Calculated properties

The reaction Al-O + HCl → Al-Cl + H-O of one molecule with one Al-O bond in a-Zr2Al2O7 (after reaction, typical Al–O bond of 1.83 Å (attacked Al: 4 O, leaving O: 3 Al, 1 Zr at 92°, 101°, 110° to the bond)) was studied in r²SCAN+rVV10 (remark: a learned potential made the glass; other bonds change too; the molecule falls apart with no barrier; the attacked bond doesn't fully break), where its Bader effective charge of the Al being attacked equals 2.48 e, its net Bader charge on the departing O equals -1.49 e, its Bader charge q of the Cl from the incoming molecule equals -0.73 e and its net Bader charge on the transferring H equals 0.65 e.